Task: estimate the hybrid DFT (HSE06) result for the fluorine–fluorine complex (F_O–F_O) in quartz-type GeO2 (charge -1, spin 1/2, about C1 symmetry, nucleus: Ge with 2 O at 1.82 Å, 1 F at 1.83 Å and 1 Ge at 2.67 Å, with the most spin) (remark: this charge is never the stable one).
Answer: e²qQ/h of ⁷³Ge 58.0 MHz, η_EFG 0.55, Voronoi spin population of the atom 0.294 electrons, s-orbital spin population in the atom's PAW sphere 0.184 electrons, p-projected spin magnetization within the atom's PAW sphere 0.069 electrons and atomic d spin population ρ_d (PAW sphere) 0.002 electrons